| formula | space group | method | magnetic moment [μB/atom] |
|---|---|---|---|
| WReAl | P4/nmm, no. 129 | DFT-r2SCAN | 0.0 |